Q: What does GGA-PBEsol give for CsNa2P (Fm-3m)?
A: The min. optical phonon freq. at Γ (imag. as negative) is 81.89 cm⁻¹ and the double refraction (n_e − n_o) is 0.000.

Q: What does MACE-MPA-0 (machine-learned potential) give for ZnWN2 (P63mc)?
A: The min. optical phonon freq. at Γ (imag. as negative) is 39.44 cm⁻¹.

Q: What does GGA-PBEsol give for MgHg2Be2S5 (I-4m2)?
A: The min. optical phonon freq. at Γ (imag. as negative) is 21.36 cm⁻¹.

Q: What does GGA-PBEsol give for YAgSe2 (R-3m)?
A: The min. optical phonon freq. at Γ (imag. as negative) is 50.18 cm⁻¹.